Calculated properties

## amorphous HfO2 with 6.7 OH/nm², reaction [C4H10O3Si]H* + Hf(NMe2)4 → [C4H10O3Si]Hf(NMe2)3* + HNMe2 (Hf(NMe2)4 = tetrakis(dimethylamido)hafnium) at a full inhibitor layer of butyltrihydroxysilane (bound by Si(nBu)(OH)3 + OH* → SiC4H11O3* + H2O; 4.2 per nm²), 1.19 nm² surface unit cell, gas-phase pressure of 10 Pa
transition-state theory on optB88-vdW//r²SCAN+rVV10 results
remark: not checked against measurements; one patch of a glass that a learned potential made; the reference layer relaxed to a lower form; with estimated vibrations
log10(net TOF / s⁻¹) at 150 °C, without competing reactions: 1.3
log10(net TOF / s⁻¹) at 250 °C, without competing reactions: -0.1
log10(net TOF / s⁻¹) at 350 °C, without competing reactions: -1.0

## TiN(100) (clean surface), reaction [C4H10Si]H* + Ru(EtCp)2 → [C4H10Si]Ru(EtCp)* + EtCpH (Ru(EtCp)2 = bis(ethylcyclopentadienyl)ruthenium) at a full inhibitor layer of butylsilane (bound by SiH3(nBu) → SiC4H11* + ½ H2; 5.6 per nm²), less one molecule per cell,, 1.78 nm² surface unit cell, gas-phase pressure of 10 Pa
transition-state theory on rev-vdW-DF2//r²SCAN+rVV10 results
remark: not checked against measurements; from a constrained structure, not a true saddle; other bonds change too; the final products' energy is unknown; with estimated vibrations
log10(net TOF / s⁻¹) at 150 °C, without competing reactions: -62.4
log10(net TOF / s⁻¹) at 250 °C, without competing reactions: -50.6
log10(net TOF / s⁻¹) at 350 °C, without competing reactions: -42.6

## amorphous SiO2 with 4.1 OH/nm², reaction O-H* + Cu(hfac)2 → O-Cu(hfac)* + Hhfac (Cu(hfac)2 = bis(hexafluoroacetylacetonato)copper), 2.90 nm² surface unit cell, gas-phase pressure of 10 Pa
transition-state theory on r²SCAN+rVV10 results
remark: this method missed its lab check on sticking probabilities; one patch of a glass that a learned potential made; the slab has a lower form
log10(net TOF / s⁻¹) at 150 °C, without competing reactions: -0.2
log10(net TOF / s⁻¹) at 250 °C, without competing reactions: 1.1
log10(net TOF / s⁻¹) at 350 °C, without competing reactions: 0.9
log10(net TOF / s⁻¹) at 450 °C, without competing reactions: 0.5